Relaxed structures from a DFT study of an ordered monolayer of the carboxylic acid C8H8O2 (R-COOH → RCOO* + H*, R = benzyl, H* on a surface anion) on bare Cu2O(111)

They can include metastable forms, forms that only their symmetry keeps from distorting, and reference structures, such as a clean host or a free molecule. Many lattices were held, and may come from another functional. Learned potentials proposed many of the starting structures, and made any amorphous part.

A slab (24 C, 32 Cu, 24 H and 22 O atoms), relaxed in rev-vdW-DF2 with the first 24 atoms held:
102
Lattice="0 10.3618 0 -5.9824 0 0 0 0 36" pbc="T T F"
O -2.482 1.739 1
O -5.474 6.92 1
Cu -1.04 2.603 1.627
Cu -4.031 7.784 1.627
Cu -2.604 0.077 1.687
Cu -3.858 2.662 1.716
Cu -5.595 5.258 1.687
Cu -0.867 7.843 1.716
O -5.477 3.472 2.111
O -2.486 8.653 2.111
Cu -2.011 4.684 2.224
Cu -5.002 9.865 2.224
O -0.15 0.395 3.472
O -3.141 5.576 3.472
Cu -5.933 3.676 3.914
Cu -2.941 8.857 3.914
Cu -4.649 1.229 4.211
Cu -1.657 1.218 4.158
Cu -4.649 6.399 4.158
Cu -1.658 6.41 4.211
Cu -3.211 3.872 4.253
Cu -0.219 9.053 4.253
O -3.14 2.11 4.836
O -0.149 7.291 4.836
O -0.232 3.798 5.789
O -3.241 9.053 5.779
Cu -4.736 4.677 6.539
Cu -1.708 4.691 6.51
Cu -3.217 7.33 6.53
Cu -0.23 2.113 6.617
Cu -4.725 9.889 6.578
Cu -1.744 9.885 6.565
Cu -3.177 2.144 6.667
Cu -0.182 7.252 6.67
O -3.217 5.568 7.182
O -0.245 0.376 7.333
O -3.249 2.22 8.502
O -0.233 7.246 8.5
Cu -1.804 8.16 8.82
Cu -3.242 0.416 8.893
Cu -4.811 3.141 8.903
Cu -3.213 5.595 9.039
Cu -1.715 3.015 9.133
Cu -4.737 8.176 9.116
Cu -0.434 0.276 9.197
Cu -0.16 5.561 9.278
O -3.206 9.087 9.68
O -0.251 3.808 9.967
H -2.81 9.172 10.634
H -5.969 3.658 10.929
O -3.051 5.686 10.883
O -0.414 0.437 11.083
O -5.055 6.695 11.183
H -5.022 1.136 11.489
C -3.951 6.284 11.618
O -4.067 1.415 11.738
O -1.965 9.338 11.858
C -1.077 10.194 12.045
C -4.019 2.659 12.214
H -2.429 4.039 12.233
H -1.921 2.342 12.311
O -5.009 3.409 12.251
C -2.657 3.064 12.698
C -3.477 6.55 13.036
H -2.987 7.545 12.96
H -0.162 7.4 13.102
H -2.653 5.861 13.272
C -0.638 0.238 13.441
H -0.375 1.311 13.419
H -3.318 9.696 13.595
H -5.656 10.076 13.604
H -0.533 3.974 14.094
C -5.759 7.105 14.081
C -2.54 3.163 14.21
C -4.459 6.586 14.182
C -2.848 9.849 14.566
C -1.532 10.322 14.634
H -4.514 2.397 14.673
C -1.339 3.64 14.755
C -3.565 2.764 15.073
H -1.582 7.639 15.136
C -0.573 7.233 15.223
C -3.997 6.178 15.444
H -2.995 5.751 15.536
H -4.552 9.107 15.66
C -3.548 9.528 15.732
C -0.97 0.181 15.9
H -5.936 0.58 15.973
C -1.168 3.697 16.139
C -3.397 2.836 16.457
H -0.225 4.068 16.543
C -0.087 6.867 16.479
C -4.786 6.328 16.584
C -2.198 3.301 16.994
C -2.961 9.709 16.984
H -4.209 2.514 17.115
C -1.672 10.24 17.064
H -0.718 6.988 17.364
H -4.392 6.016 17.556
H -3.509 9.438 17.89
H -1.204 0.049 18.037
H -2.062 3.346 18.078

A slab (24 C, 32 Cu, 24 H and 22 O atoms), relaxed in rev-vdW-DF2 with the first 24 atoms held:
102
Lattice="0 10.3618 0 -5.9824 0 0 0 0 36" pbc="T T F"
O -2.482 1.739 1
O -5.474 6.92 1
Cu -1.04 2.603 1.627
Cu -4.031 7.784 1.627
Cu -2.604 0.077 1.687
Cu -3.858 2.662 1.716
Cu -5.595 5.258 1.687
Cu -0.867 7.843 1.716
O -5.477 3.472 2.111
O -2.486 8.653 2.111
Cu -2.011 4.684 2.224
Cu -5.002 9.865 2.224
O -0.15 0.395 3.472
O -3.141 5.576 3.472
Cu -5.933 3.676 3.914
Cu -2.941 8.857 3.914
Cu -4.649 1.229 4.211
Cu -1.657 1.218 4.158
Cu -4.649 6.399 4.158
Cu -1.658 6.41 4.211
Cu -3.211 3.872 4.253
Cu -0.219 9.053 4.253
O -3.14 2.11 4.836
O -0.149 7.291 4.836
O -0.241 3.809 5.785
O -3.225 9.017 5.776
Cu -3.21 7.305 6.549
Cu -1.733 9.874 6.536
Cu -0.237 2.109 6.575
Cu -4.742 4.67 6.556
Cu -1.714 4.679 6.553
Cu -4.7 9.887 6.551
Cu -3.222 2.119 6.671
Cu -0.169 7.289 6.671
O -3.23 5.556 7.234
O -0.23 0.375 7.276
O -3.277 2.133 8.508
O -0.195 7.281 8.509
Cu -3.291 0.307 8.831
Cu -0.189 5.436 8.77
Cu -1.763 8.19 8.899
Cu -4.648 8.189 8.997
Cu -0.514 0.305 9.121
Cu -1.757 3.006 9.087
Cu -3.201 5.424 9.09
Cu -4.712 3.063 9.218
O -3.189 9.035 9.716
O -0.296 3.875 9.87
H -0.262 4.274 10.786
H -2.835 9.545 10.947
O -0.706 0.531 10.968
O -2.973 5.466 10.951
H -1.951 6.536 11.379
O -3.732 3.401 11.498
O -1.292 7.281 11.676
C -3.236 4.493 11.816
C -1.602 0.509 11.861
O -5.847 5.548 11.945
H -4.194 7.668 11.946
O -2.649 10.105 11.868
C -0.121 6.76 12.025
H -5.503 8.786 12.389
C -5.111 7.768 12.552
H -0.669 2.166 12.772
C -1.496 1.477 13.009
H -2.444 2.041 13.012
H -1.662 4.605 13.199
C -2.746 4.831 13.213
H -2.804 5.926 13.327
H -5.256 3.646 13.583
H -2.793 8.38 13.84
H -5.218 0.251 13.92
C -4.778 7.54 14.015
C -1.272 0.841 14.362
C -3.364 4.214 14.442
C -4.661 3.691 14.498
H -0.72 6.694 14.526
C -3.522 7.914 14.511
C -0.027 0.281 14.678
C -5.711 6.976 14.892
H -3.233 1.35 15.109
C -2.263 0.905 15.347
C -2.615 4.275 15.627
H -1.602 4.687 15.595
H -0.215 2.829 15.746
C -5.189 3.243 15.713
C -3.199 7.698 15.852
C -5.752 10.182 15.968
C -5.395 6.771 16.235
H -2.213 7.989 16.22
H -4.776 9.757 16.204
C -2.002 0.454 16.642
C -4.134 7.123 16.717
C -3.139 3.829 16.838
C -4.435 3.313 16.885
H -0.152 6.322 16.904
C -0.752 10.279 16.956
H -2.779 0.534 17.407
H -2.529 3.879 17.745
H -4.856 2.951 17.827
H -3.876 6.943 17.764
H -0.541 9.929 17.971

A slab (24 C, 32 Cu, 24 H and 22 O atoms), relaxed in rev-vdW-DF2 with the first 24 atoms held:
102
Lattice="0 10.3618 0 -5.9824 0 0 0 0 36" pbc="T T F"
O -2.482 1.739 1
O -5.474 6.92 1
Cu -1.04 2.603 1.627
Cu -4.031 7.784 1.627
Cu -2.604 0.077 1.687
Cu -3.858 2.662 1.716
Cu -5.595 5.258 1.687
Cu -0.867 7.843 1.716
O -5.477 3.472 2.111
O -2.486 8.653 2.111
Cu -2.011 4.684 2.224
Cu -5.002 9.865 2.224
O -0.15 0.395 3.472
O -3.141 5.576 3.472
Cu -5.933 3.676 3.914
Cu -2.941 8.857 3.914
Cu -4.649 1.229 4.211
Cu -1.657 1.218 4.158
Cu -4.649 6.399 4.158
Cu -1.658 6.41 4.211
Cu -3.211 3.872 4.253
Cu -0.219 9.053 4.253
O -3.14 2.11 4.836
O -0.149 7.291 4.836
O -0.231 3.804 5.787
O -3.212 9 5.778
Cu -4.685 9.876 6.548
Cu -1.717 9.864 6.527
Cu -0.226 2.102 6.571
Cu -4.729 4.665 6.554
Cu -1.707 4.669 6.552
Cu -3.197 7.29 6.556
Cu -3.21 2.1 6.671
Cu -0.146 7.267 6.67
O -3.218 5.54 7.245
O -0.216 0.365 7.268
O -3.256 2.1 8.508
O -0.15 7.247 8.508
Cu -3.259 0.279 8.848
Cu -0.174 5.419 8.835
Cu -1.717 8.154 8.905
Cu -4.605 8.159 9
Cu -0.481 0.264 9.115
Cu -1.736 2.968 9.094
Cu -3.165 5.37 9.101
Cu -4.69 3.021 9.229
O -3.144 9.003 9.721
O -0.273 3.833 9.886
H -0.234 4.201 10.814
O -0.643 0.481 10.968
O -2.929 5.395 10.963
H -2.779 9.506 10.958
H -1.892 6.465 11.392
O -3.698 3.337 11.523
O -1.234 7.211 11.687
C -3.192 4.426 11.832
C -1.531 0.46 11.868
H -4.155 7.624 11.948
O -2.583 10.061 11.881
O -5.794 5.479 11.989
C -0.067 6.692 12.054
H -5.467 8.721 12.426
C -5.06 7.706 12.574
H -0.584 2.111 12.774
C -1.41 1.424 13.019
H -2.356 1.99 13.034
H -1.601 4.551 13.195
C -2.687 4.767 13.223
H -2.754 5.861 13.338
H -5.186 3.572 13.632
H -2.722 8.333 13.821
H -5.123 0.194 13.908
C -4.696 7.474 14.028
C -1.172 0.786 14.369
C -4.577 3.62 14.537
C -3.283 4.146 14.46
C -3.435 7.86 14.504
H -0.619 6.604 14.569
C -5.908 0.224 14.673
C -5.608 6.899 14.92
H -3.125 1.297 15.136
C -2.154 0.85 15.364
C -2.515 4.211 15.633
H -1.502 4.622 15.585
H -0.109 2.753 15.811
C -5.085 3.172 15.761
C -3.09 7.648 15.84
C -5.641 10.117 15.958
H -2.102 7.95 16.194
H -4.664 9.688 16.184
C -5.269 6.7 16.259
C -1.882 0.392 16.655
C -4.006 7.067 16.721
C -4.313 3.248 16.921
C -3.019 3.768 16.853
H -0.011 6.244 16.94
C -0.632 10.212 16.956
H -2.653 0.469 17.427
H -2.396 3.821 17.751
H -3.73 6.893 17.764
H -4.719 2.889 17.87
H -0.414 9.855 17.966

A slab (24 C, 32 Cu, 24 H and 22 O atoms), relaxed in rev-vdW-DF2 with the first 24 atoms held:
102
Lattice="0 10.3618 0 -5.9824 0 0 0 0 36" pbc="T T F"
O -2.482 1.739 1
O -5.474 6.92 1
Cu -1.04 2.603 1.627
Cu -4.031 7.784 1.627
Cu -2.604 0.077 1.687
Cu -3.858 2.662 1.716
Cu -5.595 5.258 1.687
Cu -0.867 7.843 1.716
O -5.477 3.472 2.111
O -2.486 8.653 2.111
Cu -2.011 4.684 2.224
Cu -5.002 9.865 2.224
O -0.15 0.395 3.472
O -3.141 5.576 3.472
Cu -5.933 3.676 3.914
Cu -2.941 8.857 3.914
Cu -4.649 1.229 4.211
Cu -1.657 1.218 4.158
Cu -4.649 6.399 4.158
Cu -1.658 6.41 4.211
Cu -3.211 3.872 4.253
Cu -0.219 9.053 4.253
O -3.14 2.11 4.836
O -0.149 7.291 4.836
O -0.256 3.857 5.762
O -3.255 9.019 5.75
Cu -0.25 2.143 6.541
Cu -4.752 4.72 6.538
Cu -1.728 4.736 6.538
Cu -3.216 7.361 6.647
Cu -4.736 9.805 6.599
Cu -1.819 9.872 6.63
Cu -3.249 2.13 6.673
Cu -0.252 7.329 6.687
O -0.25 0.386 7.218
O -3.242 5.588 7.256
O -3.376 2.156 8.492
O -0.365 7.449 8.506
Cu -3.304 0.137 8.628
Cu -4.494 8.136 8.687
Cu -4.899 3.145 8.84
Cu -1.85 3.103 8.914
Cu -0.376 5.657 8.93
Cu -2.013 8.41 8.929
Cu -0.839 0.485 8.991
Cu -3.348 5.831 9.11
O -0.385 3.951 9.62
O -4.634 0.209 10.145
H -4.487 1.038 10.702
O -4.549 8.06 10.728
H -4.598 9.742 10.702
O -1.356 0.628 10.791
H -0.128 3.778 11.028
O -3.456 6.098 10.974
O -1.723 8.764 10.99
C -3.958 7.181 11.441
O -4.17 2.364 11.539
C -1.359 9.882 11.456
O -5.817 3.832 12.052
C -4.697 3.197 12.303
H -0.376 6.435 12.447
H -0.146 0.525 12.885
C -3.796 7.484 12.911
H -0.057 9.107 12.928
C -0.749 9.961 12.853
H -3.818 8.58 13.008
H -3.294 0.668 13.136
H -2.779 7.182 13.201
C -0.081 6.437 13.501
H -3.038 3.105 13.618
C -4.033 3.579 13.601
H -3.883 4.672 13.566
H -0.646 2.574 13.948
C -4.8 6.903 13.882
C -2.933 0.176 14.047
C -1.668 9.934 14.053
H -1.919 5.521 14.154
C -0.963 5.944 14.467
C -0.097 2.702 14.884
C -4.785 3.231 14.87
C -3.731 0.15 15.195
H -4.725 0.597 15.179
C -4.453 6.889 15.243
H -0.231 8.854 15.247
C -1.212 9.333 15.233
H -3.466 7.248 15.543
C -0.625 5.961 15.82
H -1.698 1.886 16.078
C -0.7 2.329 16.089
C -4.12 3.412 16.091
H -3.108 3.827 16.091
C -5.354 6.437 16.207
C -1.992 9.341 16.39
C -3.26 9.924 16.371
H -1.323 5.574 16.567
C -0.025 2.504 17.298
C -4.723 3.055 17.295
H -5.067 6.438 17.262
H -1.611 8.871 17.3
H -3.891 9.918 17.264
H -0.496 2.204 18.237
H -4.182 3.199 18.235

A slab (32 Cu and 16 O atoms), relaxed in rev-vdW-DF2 with the first 24 atoms held:
48
Lattice="0 10.3618 0 -5.9824 0 0 0 0 36" pbc="T T F"
O -2.482 1.739 1
O -5.474 6.92 1
Cu -1.04 2.603 1.627
Cu -4.031 7.784 1.627
Cu -2.604 0.077 1.687
Cu -3.858 2.662 1.716
Cu -5.595 5.258 1.687
Cu -0.867 7.843 1.716
O -5.477 3.472 2.111
O -2.486 8.653 2.111
Cu -2.011 4.684 2.224
Cu -5.002 9.865 2.224
O -0.15 0.395 3.472
O -3.141 5.576 3.472
Cu -5.933 3.676 3.914
Cu -2.941 8.857 3.914
Cu -4.649 1.229 4.211
Cu -1.657 1.218 4.158
Cu -4.649 6.399 4.158
Cu -1.658 6.41 4.211
Cu -3.211 3.872 4.253
Cu -0.219 9.053 4.253
O -3.14 2.11 4.836
O -0.149 7.291 4.836
O -0.27 3.787 5.761
O -3.218 8.979 5.765
Cu -1.778 4.713 6.376
Cu -1.687 9.875 6.377
Cu -0.229 2.072 6.506
Cu -4.752 4.653 6.457
Cu -3.238 7.264 6.507
Cu -4.711 9.843 6.464
Cu -3.143 1.875 6.692
Cu -0.291 7.06 6.686
O -0.199 0.348 7.202
O -3.283 5.535 7.186
O -3.129 1.501 8.538
O -0.421 6.695 8.528
Cu -2.907 4.343 8.63
Cu -0.627 9.565 8.672
Cu -4.621 2.494 9.036
Cu -0.365 4.894 9.019
Cu -4.913 7.686 9.039
Cu -1.595 2.384 9.104
Cu -1.948 7.587 9.097
Cu -3.186 10.071 9.052
O -0.133 3.242 9.755
O -3.418 8.415 9.773

A slab (8 C, 16 Cu, 8 H and 10 O atoms), relaxed in rev-vdW-DF2 with the first 12 atoms held:
42
Lattice="2.9912 -5.1809 0 2.9912 5.1809 0 0 0 36" pbc="T T F"
O 3.5 1.739 1
Cu 1.951 -2.578 1.627
Cu 3.378 0.077 1.687
Cu 2.124 2.662 1.716
O 3.496 -1.709 2.111
Cu 0.98 -0.497 2.224
O 2.842 -4.786 3.472
Cu 3.041 -1.505 3.914
Cu 1.334 1.229 4.211
Cu 4.325 1.218 4.158
Cu 2.772 3.872 4.253
O 2.842 2.11 4.836
O 2.766 -1.35 5.782
Cu 2.77 -3.068 6.543
Cu 1.284 -0.494 6.549
Cu 4.257 -0.502 6.55
Cu 2.782 2.068 6.672
O 5.76 0.372 7.257
O 2.731 2.075 8.513
Cu 1.289 -2.167 8.892
Cu 4.179 -2.184 8.931
Cu 2.729 -4.557 9.109
Cu 2.713 0.315 9.082
O 2.732 -1.392 9.78
H 2.651 -1.94 10.906
O 5.535 0.623 10.963
C 2.372 -3.771 11.944
O 2.501 -2.489 11.933
H 2.485 1.625 12.64
H 4.544 -0.217 13.016
C 4.987 0.76 13.262
C 2.791 1.936 13.646
H 2.938 -4.638 13.798
H 3.929 -2.216 14.044
C 4.061 1.581 14.124
C 1.92 2.689 14.434
C 4.437 1.989 15.408
C 2.309 3.102 15.712
H 2.431 -3.469 15.792
C 3.568 2.747 16.199
H 4.619 -1.48 16.322
H 3.879 3.062 17.197

A slab (8 C, 16 Cu, 8 H and 10 O atoms), relaxed in rev-vdW-DF2 with the first 12 atoms held:
42
Lattice="2.9912 -5.1809 0 2.9912 5.1809 0 0 0 36" pbc="T T F"
O 3.5 1.739 1
Cu 1.951 -2.578 1.627
Cu 3.378 0.077 1.687
Cu 2.124 2.662 1.716
O 3.496 -1.709 2.111
Cu 0.98 -0.497 2.224
O 2.842 -4.786 3.472
Cu 3.041 -1.505 3.914
Cu 1.334 1.229 4.211
Cu 4.325 1.218 4.158
Cu 2.772 3.872 4.253
O 2.842 2.11 4.836
O 2.764 -1.36 5.784
Cu 2.768 -3.08 6.548
Cu 1.282 -0.502 6.552
Cu 4.257 -0.512 6.551
Cu 2.775 2.053 6.671
O 5.758 0.36 7.269
O 2.722 2.045 8.512
Cu 1.28 -2.191 8.88
Cu 4.172 -2.214 8.929
Cu 2.695 -4.592 9.127
Cu 2.701 0.285 9.081
O 2.724 -1.424 9.775
H 2.641 -1.973 10.887
O 5.423 0.577 10.976
C 2.241 -3.793 11.936
O 2.452 -2.522 11.918
H 0.886 -0.83 12.848
H 4.156 -0.112 12.983
C 4.708 0.807 13.234
H 4.007 1.527 13.683
C 0.88 -0.376 13.843
C 2.837 -4.686 14.21
H 2.701 -1.36 14.439
C 1.906 -0.674 14.741
C 2.843 -4.124 15.492
H 2.035 -3.449 15.789
C 1.912 -0.103 16.017
C 0.881 0.761 16.391
H 2.72 -0.333 16.716
H 0.874 1.209 17.388

A slab (8 C, 16 Cu, 8 H and 10 O atoms), relaxed in rev-vdW-DF2 with the first 12 atoms held:
42
Lattice="2.9912 -5.1809 0 2.9912 5.1809 0 0 0 36" pbc="T T F"
O 3.5 1.739 1
Cu 1.951 -2.578 1.627
Cu 3.378 0.077 1.687
Cu 2.124 2.662 1.716
O 3.496 -1.709 2.111
Cu 0.98 -0.497 2.224
O 2.842 -4.786 3.472
Cu 3.041 -1.505 3.914
Cu 1.334 1.229 4.211
Cu 4.325 1.218 4.158
Cu 2.772 3.872 4.253
O 2.842 2.11 4.836
O 2.771 -1.361 5.786
Cu 1.281 -0.493 6.534
Cu 2.774 -3.071 6.569
Cu 4.259 -0.503 6.557
Cu 2.772 2.103 6.67
O 5.762 0.369 7.276
O 2.739 2.1 8.509
Cu 1.327 -2.215 8.909
Cu 2.78 0.299 8.905
Cu 2.956 -4.931 9.137
Cu 4.214 -2.205 9.092
O 2.728 -1.347 9.772
H 2.286 -1.086 10.834
O 2.932 -4.923 11.002
O 1.764 -0.777 11.919
C 0.656 -0.144 11.98
C 3.104 -4.982 13.364
H 5.019 -0.045 13.359
H 3.162 -3.88 13.455
H 2.557 0.81 14.417
C 0.829 -0.484 14.498
H 2.26 3.243 14.822
C 2.095 -0.048 14.912
C 3.25 3.588 15.133
C 2.776 -0.708 15.935
H 3.765 -0.361 16.243
C 3.927 2.926 16.161
C 2.198 -1.816 16.563
H 3.461 2.068 16.652
H 2.732 -2.333 17.364

A slab (16 Cu and 8 O atoms), relaxed in rev-vdW-DF2 with the first 12 atoms held:
24
Lattice="2.9912 -5.1809 0 2.9912 5.1809 0 0 0 36" pbc="T T F"
O 3.5 1.739 1
Cu 1.951 -2.578 1.627
Cu 3.378 0.077 1.687
Cu 2.124 2.662 1.716
O 3.496 -1.709 2.111
Cu 0.98 -0.497 2.224
O 2.842 -4.786 3.472
Cu 3.041 -1.505 3.914
Cu 1.334 1.229 4.211
Cu 4.325 1.218 4.158
Cu 2.772 3.872 4.253
O 2.842 2.11 4.836
O 2.693 -1.314 5.748
Cu 2.741 -3.076 6.377
Cu 4.194 -0.438 6.432
Cu 1.219 -0.436 6.483
Cu 2.576 2.233 6.688
O 5.691 0.396 7.175
O 2.167 2.496 8.512
Cu 4.745 1.27 8.584
Cu 3.548 -1.871 8.999
Cu 2.284 0.71 9.022
Cu 3.703 3.367 9.089
O 2.164 -0.953 9.752
